trigonal Nb3ZrSi2C6 (P3m1), N-for-C substitution (N_C) (site 5 of 6), 16.7% N substitution by AM05 -> density of states within about 0.4 eV of the Fermi level 0.418 states/eV per atom
monoclinic LaSrSi4 (P2/c) by DFT (LDA) -> density of states within about 0.4 eV of the Fermi level 0.381 states/eV per atom, energy of mixing from SrSi2 and LaSi2 in the I41/amd structure 0.999 meV/atom